At the rVV10 level, PtMnSe4 in P2/m (remark: not the ground state) shows an E_form of -0.37 eV/atom.
According to SCAN, trigonal SrSn₂S₃ in #164 (remark: doubtful: it includes the strain energy of another functional's geometry) has an E_form of -1.05 eV/atom.
At the DFT (LDA) level, Zn2Ga2Sn2BiSb5 in C2 (remark: doubtful: it includes the strain energy of another functional's geometry) shows an E_form of 0.01 eV/atom.
According to DFT (PBEsol), hexagonal ZrNi₂Ge in #194 has an E_form of -0.68 eV/atom.
At the vdW-DF-C09 level, monoclinic Hf₂ZrTiSe₈ in #12 (remark: doubtful: it includes the strain energy of another functional's geometry) shows an E_form of -1.34 eV/atom.
According to PET-MAD-S 1.6 (machine-learned potential), tetragonal Be₂Zn₃S₄Se in #119 has an E_form of -1.04 eV/atom.
According to rev-vdW-DF2, hexagonal TiTaCu₂ in #187 (remark: doubtful: it includes the strain energy of another functional's geometry) has an E_form of 0.19 eV/atom.
According to SOGGA, rhombohedral PbSnSSe in #160 has an E_form of -0.48 eV/atom.